First-principles data

Te on As's site next to a vacancy of Ga in zinc-blende GaAs (space group F-43m) (charge -1, spin 1/2, about Cs symmetry, nucleus: As with 3 Ga at 2.42 to 2.45 Å, 3.68 Å from the atom with the most spin, mean of 2 alike) was studied in r2SCAN on HSE06 geometries (remark: sensitive to the k-mesh; the isotropic part lacks core polarization; in a test radical the isotropic part was over 25% off the all-electron value), where its isotropic part of the ⁷⁵As hyperfine interaction equals 101 MHz and its ⁷⁵As anisotropic hyperfine constant b (A∥ = a + 2b) equals 16.6 MHz.